When Pt10PdAu in C2/m is calculated with optB88-vdW (remark: doubtful: it includes the strain energy of another functional's geometry), the energy of mixing from Pt5Pd and Pt5Au in the Cmmm structure is 3.270 meV/atom.